a (001)-oriented arsenopyrite-type IrN2 surface (9.3 Å thick layer) was studied in LDA, where its calculated energy band gap equals 0.00 eV.

a (11-20)-oriented Sr2Au2PAs surface in P-6m2 (6.6 Å thick layer) was studied in r²SCAN (remark: doubtful: the gap is so narrow that the bands may be crossed or inverted), where its calculated smallest direct gap equals 0.062 eV.

A copper dopant on a silicon site in beta-Sr2SiO4 in P21/c (1 out of 4) was studied in HSE06, where its substitutional energy equals 10.70 eV.

a (100)-oriented In2AlAs3 surface in C2 (12.6 Å thick layer) was studied in r²SCAN, where its electron affinity (EA) equals 3.99 eV.

Within GGA-PBEsol, a neutral Cu-on-Al antisite in Pt3AgCu2Al2 in Pmmm (32-atom cell, from the pure elements) is found to have a formation enthalpy of 1.42 eV.

Within PET-OMat-S (machine-learned potential), Co4Al2Si3Ge in Cm is found to have an aggregate shear-wave velocity VS of 3.760 km s⁻¹ and a ΘD (elastic) of 534.0 K.

a (100)-oriented RuNiGeSi surface in P21 (9.3 Å thick layer) was studied in GGA-PBEsol, where its vacuum work function equals 4.42 eV.

A neutral Hf-on-Zr antisite (site 2 of 2) in HfZr2TaSe8 in P2/m (24-atom cell) was studied in rVV10, where its average outward relaxation of the first-neighbor shell around the defect equals -0.017 angstrom and its maximum host-atom displacement Δr_max equals 0.017 angstrom.

Within SCAN, In substituting for Hg in RbHgSbSe3 in P21/c (1 in 4) (remark: doubtful: it includes the strain energy of another functional's geometry) is found to have a substitutional energy of -0.31 eV.

A neutral missing hafnium atom (14-fold site) in Hf5Fe2Au in I4/mcm (cell size N_atoms = 32) was studied in r²SCAN, where its DOS within ~0.4 eV of EF equals 0.798 states/eV per atom.

The (110) surface of La5Ag3 in P4/mmm (8.0 Å film) was studied in vdW-DF2, where its vacuum work function equals 2.38 eV.

MgY4Ga3 in P4/mmm was studied in HSE06, where its DOS within ~0.4 eV of EF equals 0.424 states/eV per atom.